First-principles data

Q: What does r2SCAN give for Ru3RhPt2 (P3m1)?
A: The formation energy is -0.01 eV per atom.